Calculated properties

tetragonal strontium palladium arsenide (Sr2Pd4As3) [I-4m2]
functional: DFT (LDA)
density of states N(E) averaged over approximately E_F ± 0.2 eV: 0.465 states/eV per atom

orthorhombic HCdOF [Pmn21]
functional: QSGW
theoretical bandgap: 5.8 eV

LaY2ScP4 [P2/m]
functional: DFT-r2SCAN
unit-cell parameter a: 6.977 Å
unit-cell parameter b: 4.037 Å
unit-cell parameter c: 6.989 Å
ρ: 4.343 g cm⁻³
average nearest-neighbour interatomic distance: 2.824 Å

hexagonal intermetallic K2Cu [P6/mmm]
functional: DFT-PBEsol
mean atomic volume: 34 Å3/atom

rhombohedral lanthanum nickel cadmium oxide (La2NiCdO6) [R3], R3 configuration, 43% heteroatomic pairs
functional: LDA (VWN)
remark: doubtful: it includes the strain energy of another functional's geometry
E − E(R-3 order, 57% unlike pairs): 86.51 meV per atom

A15 Cr3Rh [Pm-3n], -0.5% biaxial strain in the (001) plane
functional: DFT (LDA)
density of states N(E) averaged over approximately E_F ± 0.2 eV: 1.625 states/eV per atom

monoclinic intermetallic Co3Ni4Pt [P2/m]
functional: DFT-r2SCAN
theoretical bandgap: 0.0 eV

tetragonal calcium gallium oxide (Ca3Ga2O6) [I4/mmm], under uniaxial strain of +1% in the [100] direction
functional: TASK
strong-absorption edge at α = 10 × 10⁴ cm⁻¹: 5.995 eV
reflectivity R(λ = 589 nm): 8.180 %
589 nm refractive index: 1.801
extinction coefficient k at 589 nm: 0.000
193 nm refractive index: 2.062
extinction coefficient k at 193 nm: 0.187

orthorhombic barium lanthanum sulfide (Ba2La2S5) [Ima2]
functional: DFT-PBEsol
ρ: 4.117 g cm⁻³
average nearest-neighbour interatomic distance: 2.806 Å
unit-cell parameter a: 19.30 Å
unit-cell parameter b: 7.886 Å
unit-cell parameter c: 7.556 Å
average distance from the La site to its first coordination shell: 2.783 Å

trigonal Zn6SSe4Te [P3m1]
functional: DFT-PBEsol
m_e*: 0.10 m_e

rhombohedral intermetallic SrCu3 [R-3m]
functional: PBEsol+D3(BJ)
remark: doubtful: it includes the strain energy of another functional's geometry
E_form: 0.1 eV atom⁻¹

CSe2 [Cmce]
functional: rVV10
mean atomic volume: 28 Å3/atom

tetragonal manganese iron selenide (MnFe3Se4) [P-42m]
functional: SevenNet-0 (machine-learned potential)
remark: without LO-TO splitting
highest Γ-point phonon frequency: 299 1/cm

cubic intermetallic TiNbCo6 [Fm-3m]
functional: PET-OMat-S (machine-learned potential)
min. optical phonon freq. at Γ (imag. as negative): 114.7 1/cm

beta-WB [Cmcm], (001) biaxial strain, ε = +1.2%
functional: DFT-r2SCAN
density of states N(E) averaged over approximately E_F ± 0.2 eV: 0.397 states/eV per atom
average v_F: 6.676 10⁵ m/s
energy relative to the unstrained structure: 5.872 meV per atom
mean in-plane stress (negative in compression): 7.095 GPa

rhombohedral Al7P4As3 [R3m]
functional: GFN1-xTB (tight binding)
Voigt–Reuss–Hill shear modulus: 33.21 GPa
Young's modulus (Voigt–Reuss–Hill average): 85.81 GPa
elastic stiffness coefficient c11: 121.2 GPa
elastic stiffness coefficient c12: 46.15 GPa
elastic stiffness coefficient c13: 38.48 GPa
elastic stiffness coefficient c33: 129.6 GPa

MnNiV2O7 [C2], -3% uniaxial strain along [001]
functional: DFT-r2SCAN
remark: not the ground state
largest single-site spin moment (m_max): 4.167 μB
energy relative to the unstrained structure: 3.943 meV per atom
σ (uniaxial, tension positive): -3.446 GPa

AgSnSb [F-43m]
functional: r2SCAN+D3(BJ)
theoretical bandgap: 0.0 eV

C12H6Se6 [C2/c], at 2 GPa
functional: r2SCAN+D3(BJ)
remark: without LO-TO splitting
highest Γ-point phonon frequency: 3238 1/cm

hexagonal Li2Ba2SbBi [P-6m2], sheared by +4.5% between the [0001] and [11-20] axes
functional: PET-MAD-S 1.6 (machine-learned potential)
energy relative to the unstrained structure: 4.915 meV per atom
tangential stress: 1.062 GPa

Ag2CdSiSe3Te [Cm], at 1.5 GPa
functional: DFT-HSE06
mean atomic volume: 26 Å3/atom

tetragonal intermetallic HfCr4Al3 [P4/mmm]
functional: PET-OMat-S (machine-learned potential)
elastic stiffness coefficient c44: 91.70 GPa
VRH Poisson's ratio: 0.252
longitudinal wave speed c_L in a polycrystal: 5.548 km/s
speed of sound (shear waves, polycrystal): 3.195 km/s
Debye temperature from elastic wave velocities: 429.6 K

orthorhombic manganese boride (MnB4) [Pnnm], uniaxial [001] strain of +1.5%, laterally clamped
functional: DFT-PBEsol
average nearest-neighbour interatomic distance: 1.771 Å
smallest first-neighbour distance of manganese: 2.005 Å
longest Mn bond length in the first coordination shell: 2.237 Å

cubic intermetallic RhNi7 [Fm-3m]
functional: r2SCAN+rVV10
mean atomic volume: 11 Å3/atom